* Ti4Ru3In (P4/mmm, #123): r2SCAN meta-GGA density 8.201 g/cm³, mean distance to the nearest neighbour 2.688 Å, lattice constant a 4.398 Å, lattice constant c 6.381 Å, mean distance from the Ti site to its 13 nearest neighbours 2.859 Å
* CdZn2Te3 (P3m1, #156): HSE06 hybrid DFT density 5.576 g/cm³, mean distance to the nearest neighbour 2.687 Å, lattice constant a 4.438 Å, lattice constant c 10.93 Å, mean distance from the Cd site to its 4 nearest neighbours 2.798 Å
* Ag6Ga (C2/m, #12): r2SCAN meta-GGA density 9.953 g/cm³, mean distance to the nearest neighbour 2.823 Å, lattice constant a 9.039 Å, lattice constant b 4.179 Å, lattice constant c 6.394 Å, β of the conventional cell 97.97 °
* ordered Sn0.5Si0.5P (I-42d, #122): r2SCAN meta-GGA density 3.992 g/cm³, mean distance to the nearest neighbour 2.402 Å, lattice constant a 6.551 Å, lattice constant c 8.092 Å, mean distance from the Sn site to its 4 nearest neighbours 2.855 Å
* LiIn3 (I4/mmm, #139): r2SCAN meta-GGA density 6.344 g/cm³, mean distance to the nearest neighbour 3.162 Å, lattice constant a 4.471 Å, lattice constant c 9.202 Å, mean distance from the Li site to its 12 nearest neighbours 3.192 Å
* La3Y3MgIn2Al3 (Imm2, #44): r2SCAN meta-GGA density 5.181 g/cm³, mean distance to the nearest neighbour 3.249 Å, lattice constant a 5.360 Å, lattice constant b 16.10 Å, lattice constant c 7.565 Å, mean distance from In to its 8 nearest neighbours 3.274 Å
* ordered Ga0.25Al0.25In0.5N (Pc, #7): r2SCAN meta-GGA density 6.099 g/cm³, mean distance to the nearest neighbour 1.962 Å, lattice constant a 5.404 Å, lattice constant b 5.757 Å, lattice constant c 8.597 Å, β of the conventional cell 128.9 °
* Ca4Nb2S9 (P63/m, #176): DFT (PBEsol) density 2.947 g/cm³, mean distance to the nearest neighbour 2.489 Å, lattice constant a 6.708 Å, lattice constant c 18.35 Å, mean distance from the S site to its first shell of neighbours 2.602 Å